formula	functional	remark	total-energy difference, adatom at the base of the step minus adatom on the terrace [eV]
lone Pd adatom on stepped Zn(0001) at the B step (triangular microfacet)	PBEsol	the adatom is metastable, as it's lower once it enters or rearranges the surface	-0.863